First-principles data

## Hf4PtS8Se2 in Cm, no. 8
PBE results
calculated smallest direct gap: 0.858 eV